Simulation summary

1. H/Si(001)-(2×1) with ε∥ = −1.5%, reaction H* + H* → H2(g) (recombinative desorption; both atoms leave one Si atom) with both atoms from the first of two neighbouring top atoms that aren't dimerised (SiH-H and SiH-H), 2.29 nm² supercell: transition-state theory on r2SCAN+rVV10 (remark: this method missed its lab check on barriers; a higher saddle may lie on the way) log10 of the rate constant of crossing the barrier in s⁻¹ (400 °C) -1.0, log10 of the rate constant of crossing the barrier in s⁻¹ (600 °C) 2.7, log10 of the rate constant of crossing the barrier in s⁻¹ (800 °C) 5.0, log10 of the rate constant of crossing the barrier in s⁻¹ (1000 °C) 6.6
2. H-covered Si(001)-2×1, strained by −3.0% in its plane, reaction Ge (second layer) + Si (top layer) → Ge (top layer) + Si (second layer) (direct exchange between the top two layers; the two bonded atoms swap places directly, with no adatom or vacancy to help), 2.22 nm² cell: transition-state theory on HSE06-D3(BJ)//r2SCAN+rVV10 with a ωB97M-V cluster correction (remark: not checked against measurements) log10 of the rate constant of crossing the barrier in s⁻¹ (400 °C) -12.4, log10 of the rate constant of crossing the barrier in s⁻¹ (600 °C) -6.3, log10 of the rate constant of crossing the barrier in s⁻¹ (800 °C) -2.5, log10 of the rate constant of crossing the barrier in s⁻¹ (1000 °C) 0.2
3. α-cristobalite SiO2(101) with 4.9 single Si-OH groups per nm², reaction O-Hf(OMe)3* + H2S → O-Hf(OMe)2(SH)* + MeOH (co-reactant's ligand exchange; following O-H* + Hf(OMe)4 → O-Hf(OMe)3* + MeOH; the grafted Hf is bonded to one O and one OH of the surface), 1.63 nm² supercell: transition-state theory on ωB97M-V//r2SCAN+rVV10 (remark: r2SCAN+rVV10 missed its lab check on barriers; the products lie above the transition state) log10 of the rate constant of crossing the barrier in s⁻¹ (from the adsorbed state, 300 °C) 8.9, log10 of the rate constant of crossing the barrier in s⁻¹ (from the adsorbed state, 400 °C) 9.3